Simulation summary

formula & space group & system & theory & remark & result & experiment \\
\hline
rhombohedral Sn$_3$Si$_4$Ge$_7$ & R3, No. 146 & $\mathrm{Sb_{Ge}}$ defect (site 2 of 3), on 1 of 14 sublattice sites & r2SCAN meta-GGA & - & calculated widest gap in the density of states around E$_F$ 0.573 eV; calculated gap between the highest occupied and lowest unoccupied levels 0.000 eV & - \\
orthorhombic TaLaO$_4$ & - & $\mathrm{Bi_{Ta}}$ defect, on 1 of 4 sublattice sites & r2SCANh & - & calculated widest gap in the density of states around E$_F$ 3.633 eV; calculated gap between the highest occupied and lowest unoccupied levels 3.633 eV & - \\
monoclinic TiLa$_2$MgO$_6$ & C2/m, No. 12 & - & HSE06 hybrid DFT & - & calculated widest gap in the density of states around E$_F$ 4.977 eV; calculated gap between the highest occupied and lowest unoccupied levels 4.977 eV & - \\
rhombohedral HgSnSe$_2$ & R3m, No. 160 & neutral $\mathrm{Sn_{Hg}}$ defect, simulation box of 28 atoms & RS-DDH & - & calculated widest gap in the density of states around E$_F$ 0.895 eV; calculated gap between the highest occupied and lowest unoccupied levels 0.895 eV & - \\
monoclinic CdCaI$_4$ & C2/m, No. 12 & - & HSE06+SOC & - & calculated widest gap in the density of states around E$_F$ 3.015 eV; calculated gap between the highest occupied and lowest unoccupied levels 3.015 eV & - \\
orthorhombic HgNaPO$_4$ & Cmcm, No. 63 & $\mathrm{F_{O}}$ defect (site 2 of 2), on 1 of 16 sublattice sites & GAM & - & calculated widest gap in the density of states around E$_F$ 1.975 eV; calculated gap between the highest occupied and lowest unoccupied levels 0.000 eV & - \\
monoclinic In$_3$Cu$_4$ScO$_8$ & P2/m, No. 10 & $\mathrm{S_{O}}$ defect (site 2 of 4), on 1 of 16 sublattice sites & DSH & - & calculated widest gap in the density of states around E$_F$ 2.630 eV; calculated gap between the highest occupied and lowest unoccupied levels 2.630 eV & - \\
rhombohedral GaCoCr$_2$O$_6$ & R3, No. 146 & - & HSE06 hybrid DFT & doubtful & calculated widest gap in the density of states around E$_F$ 2.790 eV & - \\
BaW2O6 & C2/m & Mn substituting for W, 1 in 8 & HSEsol & - & calculated widest gap in the density of states around E$_F$ 1.889 eV; calculated gap between the highest occupied and lowest unoccupied levels 1.889 eV; total spin magnetic moment of the cell 5 μB; max. atomic spin moment m$_s$ 4.516 μB & - \\
orthorhombic Cs$_2$SeS$_2$ & Cmc2$_1$, No. 36 & neutral $\mathrm{V_{Cs}}$ defect (site 1 of 2), simulation box of 40 atoms & HSE06 hybrid DFT & doubtful: the k-mesh, or the interpolation on it, may be too coarse & calculated widest gap in the density of states around E$_F$ 1.881 eV & - \\
orthorhombic ZnTeMoO$_6$ & P2$_1$2$_1$2, No. 18 & vanadium at the Mo position, on 1 of 4 sublattice sites & HSE06+D3(BJ) & - & calculated widest gap in the density of states around E$_F$ 2.674 eV; calculated gap between the highest occupied and lowest unoccupied levels 1.131 eV; total spin magnetic moment of the cell 1 μB; max. atomic spin moment m$_s$ 0.236 μB & - \\
ilmenite SnCdO$_3$ & R-3, No. 148 & $\mathrm{Ca_{Cd}}$ defect, on 1 of 8 sublattice sites & HSE06 hybrid DFT & - & calculated widest gap in the density of states around E$_F$ 3.028 eV; calculated gap between the highest occupied and lowest unoccupied levels 3.028 eV & undoped SnCdO3 (ilmenite, R-3): band gap 3.07 eV \\
Cs3As2Cl9 & P-3m1 & neutral Cs vacancy (site 2 of 2), 28-atom cell & HSE06 hybrid DFT & - & calculated widest gap in the density of states around E$_F$ 3.210 eV; calculated gap between the highest occupied and lowest unoccupied levels 0.000 eV & - \\
rhombohedral AlGa$_2$In$_3$N$_6$ & R3, No. 146 & $\mathrm{Pb_{Ga}}$ defect (site 1 of 2), on 1 of 4 sublattice sites & DD-r2SCANH & doubtful & calculated widest gap in the density of states around E$_F$ 0.519 eV & - \\
BaO & P42/mnm & - & DFT (PBEsol) & - & calculated widest gap in the density of states around E$_F$ 1.536 eV; calculated gap between the highest occupied and lowest unoccupied levels 1.536 eV & BaO (rocksalt, Fm-3m): band gap 4.0 eV \\
monoclinic SnCdCu$_2$STe$_3$ & Cm, No. 8 & $\mathrm{Se_{Te}}$ defect (site 2 of 2), on 1 of 12 sublattice sites & HISS & doubtful & calculated widest gap in the density of states around E$_F$ 1.202 eV & - \\